Simulation summary

At the r2SCAN+rVV10 level, an inhibitor layer of (3-aminopropyl)triethoxysilane (bound by APTES + OH* → SiC9H22NO3* + H2O) on amorphous Al₂O₃ with 7.2 OH/nm² (inhibitor coverage 0.9 nm⁻² (molecules), 1.11 nm² cell) (remark: another form of the layer is likelier; one patch of a glass that a learned potential made; some protons have moved; the slab has a lower form) shows a mean length of the N-Al bonds to the surface of 2.24 Å, a mean Bader charge of a molecule's largest adsorbed fragment of 0.00 e and a change in the cell's dipole moment from the uninhibited surface (positive if its positive end points outward) of 0.51 e Å.